Computed values

GFN1-xTB (tight binding) gives Al₃As₂P in No. 36 a VRH shear modulus G of 31.71 GPa, a VRH-averaged elastic modulus E of 82.33 GPa, a highest zone-center phonon frequency of the computed cell of 404.5 cm⁻¹ and an excess enthalpy over a mechanical mixture of P63mc AlP and P63mc AlAs of -25.40 meV atom⁻¹.
MACE-MPA-0 (machine-learned potential) predicts that a neutral Sb monovacancy (VSb) in NaSbO₂ (sodium metaantimonite) in No. 15 (32-atom supercell, referenced to the pure elements) has an E_form of 1.7 eV.
DFT-PBE gives a (001) thin film of In (indium metal) (thickness ≈ 7 Å, Sn substituted for the outermost In) (remark: doubtful) a density of electronic states g(E) within roughly 0.2 eV on either side of the Fermi level of 0.298 states/eV per atom.
SCAN predicts that a two-dimensional crystal of Ga₆SeS₅ (remark: doubtful: it includes the strain energy of another functional's geometry) has an alloy formation energy referenced to the corresponding GaSe and GaS sheets of 1.757 meV atom⁻¹.
HSEsol predicts that ordered AlP₀.₂As₀.₈ in No. 160 has a computed VBM–CBM gap of 2.0 eV.
WC gives the (001) surface plane of TiAu₂ in No. 139 (12.7 Å thin film) a density of electronic states g(E) within roughly 0.2 eV on either side of the Fermi level of 1.030 states/eV per atom, a spin polarisation in the vicinity of the Fermi level of 14.85 % and a largest on-site spin moment of 0.363 μB.
DFT (LDA) gives a two-dimensional crystal of HfZr₂Se₆ in No. 162 (2 monolayers) an ionization potential (IP) of 5.8 eV.
DFT-PBE gives a B-on-Si substitution (BSi) in ordered Ge₀.₅Si₀.₅O₂ in No. 65 (1/4 substitution) an a-axis length of 6.176 Å, a b-axis length of 6.288 Å, a unit cell dimension c of 2.799 Å, an average distance from the dopant site to its 6 nearest neighbors of 2.000 Å and a change in cell volume per atom of 2.140 %.
revPBE gives NbTiO₄ in No. 119 a net magnetization of 0.1 μB/atom.
MS2 predicts that the (010) surface plane of PbSO₃ (lead sulphite) in No. 11 (8.0 Å thin film) (remark: doubtful: it includes the strain energy of another functional's geometry) has a surface energy σ of 0.4 J/m2.
DFT-PBEsol predicts that the (112̄0) surface plane of MgScAlO₄ in No. 160 (6.5 Å thin film) has a mean nearest-neighbour (NN) spacing of 1.887 Å, a separation of the film's two opposite outermost atomic planes of 5.250 Å and a shortest interatomic distance of 1.771 Å.
r2SCAN+D3(BJ)-ATM gives a neutral S monovacancy (VS) in 2H-zinc monosulfide (supercell of 36 atoms, under sulfur-rich conditions) an E_form of 4.3 eV.
DFT-PBE predicts that a Mn-on-Mo substitution (MnMo) in TaMo in No. 65 (with 6.25% manganese) has an a-axis length of 3.219 Å, a b-axis length of 4.658 Å, a unit cell dimension c of 4.459 Å, an average distance from the dopant site to its 8 nearest neighbors of 2.760 Å and a change in cell volume per atom of -0.825 %.
PBE+D3(BJ) gives an Al-on-Zn substitution (AlZn) in ordered Mg₀.₅Zn₀.₅O in No. 115 (1/8 substitution) (remark: doubtful: it includes the strain energy of another functional's geometry) a substitution energy E_sub of -2.6 eV.
DFT (LDA) predicts that a P-on-N substitution (PN) (site 3 of 3) in ordered Zr₀.₄Ti₀.₆N in No. 166 (with 6.67% phosphorus) has a density of electronic states g(E) within roughly 0.4 eV on either side of the Fermi level of 0.385 states/eV per atom.
HSE06@PBE gives thortveitite-type YPS a computed Eg^dir of 6.692 eV.
DFT-PBE predicts that the (001) surface plane of SnF₂ (tin difluoride) in No. 92 (8.5 Å thin film) has a computed VBM–CBM gap of 3.9 eV.
DFT-PBE predicts that a neutral Li interstitial in Ge5Si in Cm (under +1.5% of biaxial strain in the (11-20) plane ({110} on the underlying cubic axes), 24-atom cell) has a largest displacement of a host atom of 0.092 Å.
DFT-PBEsol predicts that the (111) surface plane of L12 Fe₃Pd in No. 221 (8.6 Å thin film) has a net magnetization of 2.2 μB/atom.
PET-OMat-S (machine-learned potential) predicts that the (100) surface plane of NiSi (nickel monosilicide) in No. 59 (10.4 Å thin film) has a surface energy σ of 1.6 J/m2.
DFT-PBEsol predicts that the (100) surface plane of alpha-potassium acid fluoride in No. 140 (14.0 Å thin film) has an ionization potential (IP) of 8.3 eV.
DFT-PBEsol gives a neutral C-on-N antisite (CN) in Nb₂CN in No. 164 (cell size N_atoms = 36) an average outward breathing displacement of the defect's nearest neighbours of -0.008 Å and a largest displacement of a host atom of 0.018 Å.
HSEsol predicts that a sheet of InSb3Se3TeS2 has a computed VBM–CBM gap of 1.2 eV.
DFT (LDA) predicts that a neutral B-on-P antisite (BP) (3-fold site) in InBP₂ in No. 160 (cell size N_atoms = 28) has an average outward breathing displacement of the defect's nearest neighbours of -0.227 Å and a largest displacement of a host atom of 0.378 Å.
MACE-MPA-0 (machine-learned potential) gives the (100) surface plane of YAl₃N₄ in No. 12 (4.9 Å thin film) a surface energy σ of 1.9 J/m2.
DFT-r2SCAN predicts that ordered Sn₀.₂₅Si₀.₇₅ in No. 115 has an a-axis length of 4.031 Å and a unit cell dimension c of 5.755 Å.
DFT-PBE gives a Mg-on-Zn substitution (MgZn) in Cd₂ZnSeTe₂ in No. 44 (1/5 substitution) a computed maximum bandgap in the neighbourhood of the Fermi energy of 0.857 eV and a computed occupied-unoccupied gap of 0.857 eV.
DFT-PBE predicts that the (100) surface plane of LaSiGeTaO₈ in No. 119 (3.5 Å thin film) (remark: doubtful: it includes the strain energy of another functional's geometry) has a surface energy σ of 0.8 J/m2.
DFT-PBE predicts that the (100) surface of TaNbSb2 in Imm2 (7.3 Å film) (remark: doubtful: it includes the strain energy of another functional's geometry) has a surface energy σ of 1.6 J/m2.
DFT-PBE gives a Pb-on-Ga substitution (PbGa) in cubic gallium monophosphide (1/16 substitution) an a-axis length of 5.561 Å, an average distance from the dopant site to its 4 nearest neighbors of 2.677 Å and a change in cell volume per atom of 3.067 %.
PBE+D3(BJ) predicts that a two-dimensional crystal of SbP₂ in No. 11 (2 monolayers) has a density of electronic states g(E) within roughly 0.2 eV on either side of the Fermi level of 0.330 states/eV per atom.
DFT-PBE gives a Cl-on-O substitution (ClO) (site 2 of 4) in ordered Ba₀.₅Sr₀.₅RuO₃ in No. 38 (1/18 substitution) an a-axis length of 7.777 Å, a b-axis length of 3.273 Å, a unit cell dimension c of 10.60 Å, an average distance from the dopant site to its 2 nearest neighbors of 2.275 Å and a change in cell volume per atom of 4.338 %.